Within r2SCAN+rVV10, Cs3CaHg2Cl9 [P-3m1, trigonal] is found to have a nearest-neighbour Hg–Cl distance of 2.64 Å, a nearest-neighbour Ca–Cl distance of 2.68 Å and a nearest-neighbour Cs–Cl distance of 3.73 Å.

Within r²SCAN, CaSc2Zr3N6 [C2/m] is found to have a reflection dip wavelength λ_dip of 590 nm and a R_min at the reflectivity dip of 2 %.

MgV6O5F19 [P1] was studied in r2SCAN+U+rVV10, where its cell volume per atom equals 12.0 Å³ per atom.

BaMgPdSn2 [I-4m2, tetragonal] was studied in r²SCAN, where its ratio of absorption cross-section to particle volume for a small sphere suspended in water at wavelengths of 400 to 700 nm equals 20 μm²/μm³ and its ratio of absorption cross-section to particle volume for a small sphere suspended in water at wavelengths of 700 to 1350 nm equals 10 μm²/μm³.

C18H14BrN [P1, triclinic] was studied in r2SCAN+rVV10, where its hole effective mass at 4° from the b axis equals 5.3 m₀, its hole mass mh at 6 degrees from [101] equals 8.0 m₀ and its effective mass of holes at 28° to the bc-plane normal equals 31 m₀.

Cu2SbTe2 [P63/mmc, hexagonal] was studied in r2SCAN+rVV10, where its CIE 1976 lightness equals 85, its CIE 1976 a* coordinate equals -1, its b* equals -2 and its C* (CIELAB color) equals 2.

KMgNiCl6 [C2, monoclinic] was studied in r2SCAN+U+rVV10 shifted to the HSE06 gap, where its n∞ equals 2.02, its ε∞ equals 4.09, its refractive index n (λ = 589 nm) equals 1.28, its zero-frequency electronic birefringence Δn(0) equals 0.536, its Δn at 589 nm equals 0.659 and its direct-transition absorption onset at α = 1 × 10⁴ cm⁻¹ equals 1.48 eV.

La2Ni4IrSn3 [P-4m2, tetragonal] was studied in r²SCAN, where its mean Bader charge on lanthanum atoms equals 1.56 e, its mean Bader charge on nickel atoms equals -0.45 e, its mean Bader charge on iridium atoms equals -1.00 e and its mean Bader charge on tin atoms equals -0.11 e.

PbZnO2 [Pmn21, orthorhombic] was studied in r2SCAN+rVV10, where its in-plane electron effective mass equals 0.50 m₀, its electron effective mass mn* (density of states) equals 1.6 m₀, its effective density of states for electrons at T = 300 K equals 5e+19 cm⁻³, its energy separation between the two lowest conduction bands equals 0.49 eV, its hole mass equals 1.9 m₀ and its effective hole mass in the layer plane equals 1.5 m₀.

Zr3GeP [Cmcm] was studied in r²SCAN, where its ρλ product along the least favorable axis equals 29.3 ×10⁻¹⁶ Ω m².

AgTa3S6 [P63/mcm] was studied in r²SCAN, where its Ag 4d PDOS per atom integrated over occupied states equals 9.8, its barycentre of the filled part of the Ag 4d band referenced to the Fermi energy equals -3.75 eV, its Ta 5d PDOS per atom integrated over occupied states equals 3.9, its S 3p PDOS per atom integrated over occupied states equals 4.5 and its barycentre of the filled part of the S 3p band referenced to the Fermi energy equals -3.74 eV.

MgMn2Pt9 [P4/mmm] was studied in r²SCAN, where its cell volume per atom equals 15.0 Å³ per atom.